Computed values

Ruddlesden–Popper Sr₄Ti₃O₁₀, ion: Li, by: interstitial, directions: 1 by a search for hops corrected in HSE06 (with a learned potential, which alone relaxed some or all structures) => migration barrier for interstitial Li along the easiest path, by HSE06 0.94 eV
LiTaO₂ (lithium tantalum oxide) (space group P6₃/mmc), ion: Li, by: interstitial, directions: 1 by a search for hops corrected in HSE06 (with a learned potential, which alone relaxed some or all structures) => migration barrier for interstitial Li along the easiest path, by HSE06 0.141 eV
Ba3In2O6 (space group I4/mmm), ion: Li, by: interstitial, directions: 1 by HSE06 (on a learned potential's structures, which DFT didn't relax again where its forces were small, with any size correction from that potential's own relaxations, and in HSE06's lattice) => migration barrier for interstitial Li along the easiest path, by HSE06 0.879 eV
Mg₄VO₅ (magnesium vanadium oxide) (space group I4/m), ion: Li, by: interstitial, directions: 1 by HSE06 (on a learned potential's structures, which DFT didn't relax again where its forces were small, with any size correction from that potential's own relaxations, and in HSE06's lattice) => migration barrier for interstitial Li along the easiest path, by HSE06 1.431 eV
MgZn₄O₅ (magnesium zinc oxide) (space group P3m1), ion: Li, by: interstitial, directions: 1 by a search for hops corrected in HSE06 (with a learned potential, which alone relaxed some or all structures) => migration barrier for interstitial Li along the easiest path, by HSE06 0.773 eV
GaAlN₂ (gallium aluminum nitride) (space group Pna2₁), ion: Li, by: interstitial, directions: 1 by HSE06 (on a learned potential's structures, which DFT didn't relax again where its forces were small, with any size correction from that potential's own relaxations, and in HSE06's lattice) => migration barrier for interstitial Li along the easiest path, by HSE06 1.38 eV
Bi₅Fe₂O₁₂ (bismuth iron oxide) (space group C2/m), ion: Li, by: interstitial, directions: 1 by a search for hops corrected in HSE06 (with a learned potential, which alone relaxed some or all structures) => migration barrier for interstitial Li along the easiest path, by HSE06 1.664 eV
monoclinic Lu₄Al₂O₉, ion: Li, by: interstitial, directions: 1 by HSE06 (on a learned potential's structures, which DFT didn't relax again where its forces were small, with any size correction from that potential's own relaxations, and in HSE06's lattice) => migration barrier for interstitial Li along the easiest path, by HSE06 0.832 eV
wolframite NiWO₄, ion: Li, by: interstitial, directions: 1 by a search for hops corrected in HSE06 (with a learned potential, which alone relaxed some or all structures) (remark: here with no correction for the supercell's size) => migration barrier for interstitial Li along the easiest path, by HSE06 0.896 eV